Computed values

Formula	Case	Functional	Remark	Mean ICOHP of the intact back bonds to La before the modification (lifted surface O bonded to 1 H of the added atoms) [eV]	Mean ICOHP of the intact back bonds to La after the modification (lifted surface O bonded to 1 H of the added atoms) [eV]
hexagonal La2O3(0001), originally bare, with an adsorbed HCl density of 7.5 nm⁻²	1.20 nm² slab cell	r2SCAN+rVV10	a rebuilt layer, which a real surface needn't reach; from a provisional projection	-4.56	-2.78